Calculated properties

r2SCAN predicts that Ni substituting for Si in B20 CoSi (P213) (1 in 16) (remark: doubtful: the moment doesn't fit the electron count, so bands are partly filled on this k-mesh) has a net spin moment of the cell of 5.556 μB and a largest spin moment on one atom of 0.743 μB.
mBEEF gives the Cd_V defect in MgO5V2 (Cmcm, no. 63) (doped with 8.33% cadmium) a net spin moment of the cell of 9 μB and a largest spin moment on one atom of 1.064 μB.
r²SCAN+rVV10 predicts that the Mn_Cd defect (next to 4 Se) in Cd4MgS3Se2 (Cm, no. 8) (site fraction 1/12) has a net spin moment of the cell of 5 μB and a largest spin moment on one atom of 4.392 μB.
PBEsol predicts that the As_O defect in LiORb (Pnma, no. 62) (site fraction 1/8) has a net spin moment of the cell of 1 μB and a largest spin moment on one atom of 0.401 μB.